Calculated properties

r2SCAN gives B-doped InGaZnO₄ (R3m, 11.1% of Ga sites substituted, 1.4×10²¹ cm⁻³) (crystalline, separate Ga and Zn layers, periodic dopants (q = 0, site sym. m), undoped r2SCAN cell, w/o SOC) (remark: not checked against measurements; another form is close in energy, and other methods may prefer it; the valence band edge is ill-defined) a shift caused by doping in the lowest of the levels split from the top of the valence band of -0.230 eV, a VBM spectral weight (lowest split component) of 43 %, a change in energy with doping of the next-to-lowest level arising from valence band edge splitting of 0.245 eV, a spectral weight (SW) of the second lowest of the levels split from the top of the valence band of 21 %, a shift on doping of the third-lowest level of the split valence band edge of 0.287 eV and a third-lowest split VB-edge level spectral weight of 18 %.
HSE06 on r2SCAN geometries gives Zn2SnO4 (P4122) with Mo on 25% of the Sn sites (3.1×10²¹ cm⁻³) (periodic array of neutral dopants, at the undoped r2SCAN lattice, no spin-orbit coupling) (remark: not checked against measurements) a shift of the lowest majority-spin VBM-derived level upon doping of -0.118 eV, a spectral weight of the lowest majority-spin VBM-derived level of 28 %, a majority-spin VB edge shift (doped − undoped), second-lowest split level of 0.016 eV and a majority-spin spectral weight of the second-lowest level of the split valence band edge of 65 %.